Compound  Space group  Case  Functional  Ionisation energy [eV]
HgTl2Br4 (100)  #12  t_film = 11.8 Å  TASK  6.2